Computed values

crystal  symmetry  method  calculated VBM–CBM gap [eV]
Li$_2$AgSbBr$_6$  Fm$\bar{3}$m, #225  LAK  1.23